* LuHfB8 (Cmmm, No. 65): DFT (r2SCAN) magnetic moment 0.0 Bohr magnetons per atom
* OsBeSi (Fdd2, No. 43): DFT (r2SCAN) magnetic moment 0.0 Bohr magnetons per atom
* RbTl2VO4 (P21/m, No. 11): r2SCAN+rVV10 magnetic moment 0.0 Bohr magnetons per atom
* Fe2Co4GaSi (P4/mmm, No. 123): DFT (r2SCAN) magnetic moment 1.4 Bohr magnetons per atom
* CuBC4N4 (copper(I) tetracyanoborate) (P-43m, No. 215): DFT-PBE magnetic moment 0.0 Bohr magnetons per atom
* CaZrGeO5 (P-1): DFT-PBE magnetic moment 0.0 Bohr magnetons per atom
* BaFe2OSe2 (Pmmn, No. 59): DFT (r2SCAN) magnetic moment 0.0 Bohr magnetons per atom
* CrO (R-3m): hybrid DFT (HSE06) magnetic moment 0.0 Bohr magnetons per atom
* LiBH4S4 (Pc): DFT (r2SCAN) magnetic moment 0.0 Bohr magnetons per atom
* KNbF3 (Pm-3m, No. 221): DFT (r2SCAN) magnetic moment 0.0 Bohr magnetons per atom
* CdHfF6 (Fm-3m, No. 225): DFT (r2SCAN) magnetic moment 0.0 Bohr magnetons per atom
* K4Mo3Re6O27 (P3m1): DFT (r2SCAN) magnetic moment 0.0 Bohr magnetons per atom
* CsSb (cesium monoantimonide) (P3121, No. 152): HSEsol magnetic moment 0.0 Bohr magnetons per atom
* BaAl2B2O7 (Pmn21): hybrid DFT (HSE06) magnetic moment 0.0 Bohr magnetons per atom
* TlI (thallous iodide) (I-43m, No. 217): DFT (r2SCAN) magnetic moment 0.0 Bohr magnetons per atom
* CsTlSe2 (I-4m2): HSEsol magnetic moment 0.0 Bohr magnetons per atom